Calculated properties

K5CuP2 in R-3m
functional: DFT-PBEsol
G_H: 8.58 GPa
Young's modulus (Voigt–Reuss–Hill average): 22.69 GPa
c11: 39.35 GPa
c12: 17.70 GPa
c13: 5.51 GPa